Calculated properties

## Zr substituting for Al at the Σ5 (310)[001] symmetric tilt grain boundary in CsCl-type NiAl, one solute atom per 0.78 nm²
RPBE results
remark: not checked against measurements
segregation energy from a substitutional site in bulk NiAl (negative if bound) (most stable site): -0.82 eV